DFT results

Formula	Case	Method	Remark	Result
substrate-free Hf0.5Zr0.5O2 film with a thickness of 8 cation layers, cut parallel to the (101) plane of the polar Pca21 crystal	unpassivated surfaces, -3% equibiaxial strain, polar direction c, Hf and Zr ordered in alternate layers	r2SCAN+rVV10	not checked against measurements; it may have no barrier to the lower form; only metastable; the k-mesh can miss a band edge	ionisation energy EI on the P+ side 4.34 eV; ionization potential (IP) of the negative polar face 6.84 eV; EA (positive polar face) 1.72 eV; P− surface electron affinity 4.22 eV; calculated band gap Eg (counting any surface states) 2.6 eV
amorphous Ga-Zn oxide (Ga:Zn = 1:5)	Zn atom (with a share of the trapped electrons; neighbours O at 1.96, 2.06 and 2.20 Å; nearest metal Zn at 2.42 Å; 2.44 Å from the defect) at interstitial H (charge -1; as a hydroxyl; nearest metals Zn at 2.3 Å, Zn at 2.3 Å, Zn at 2.4 Å, Zn at 2.6 Å and Zn at 2.9 Å)	r2SCAN	not checked against measurements; a learned potential made the glass; it may ionize in a larger cell; metals trap two of the electrons, and in HSE06 such forms are almost never as stable as charge +1; includes a lasting rearrangement of the glass; without the cell's charged background, about 0.2 eV higher per unit of positive charge; with the core hole its sign may differ	initial-state zinc 1s core-electron binding energy minus its mean value in the film without defects 0.35 eV; initial-state chemical shift of the Zn 1s XPS binding energy from the same atom's defect-free value 0.67 eV
reaction Ni(CH2CHCH2)(Cp)* → Ni(cyclo[CCHCHCHCH])(CH2CHCH2)* + H* on Al/Ni-terminated NiAl(110) precovered with 3.0 (Cp) per nm²	surface cell area 1.64 nm²	optB88-vdW//rev-vdW-DF2	the same calculation in rev-vdW-DF2 missed its lab check on clean surfaces' barriers; the clean surface's cell may differ in width	ETS(covered) − ETS(clean), both relative to the gas phase 0.85 eV
outward diffusion of F at the Ni-terminated δ-Ni2Si(100) surface	axes b < a < c, the most weakly bound atom of an adsorbed layer of 9.6 F atoms/nm² (5 per cell), with the others left on the surface, from its most stable site up to 2.15 Å deep to that on the surface	RPBE on rescaled rev-vdW-DF2 geometries	not checked against measurements; the layer reconstructs the surface, and other reconstructions may be lower; a whole plane shifted sideways, so it may depend on the slab's size; the saddle leads to a state with another adatom moved	overall barrier height excluding zero-point energy 0.22 eV